DFT results

Within DFT-PBEsol, Fe5Mn (space group P2/m) is found to have a calculated bandgap of 0.00 eV.
Within DFT-PBE, the (110) SnFeRu2 surface (space group Fm-3m) (4.3 Å film) is found to have a work function of 4.37 eV.
A (110)-oriented surface of HfSiO4 (hafnium orthosilicate) (space group F-43m) (8.7 Å film) was studied in DFT-PBEsol, where its electron affinity χ equals 5.02 eV.
Within DFT-PBEsol, PdNi4 (space group C2/m) is found to have a cell parameter a of 8.342 Å, a b of 2.552 Å, a unit cell dimension c of 6.164 Å, a volumetric mass density of 10.02 g cm⁻³, an average nearest-neighbor distance of 2.441 Å and a lattice angle β of the conventional cell of 120.5 degrees.